Computed values

Cd4SSeTe2 [R3m, rhombohedral] by r2SCAN+SOC → calculated band gap E_g 0.25 eV
Mg2NbPb [C2/m, monoclinic] by r2SCAN+SOC → N(E) within ~0.4 eV of E_F 0.584 states/eV per atom
La2GaNiO6 [R-3, rhombohedral] by r2SCAN meta-GGA → E_form -2.69 eV/atom
LaTeF [P-6m2, hexagonal] by r2SCAN meta-GGA → calculated band gap E_g 1.06 eV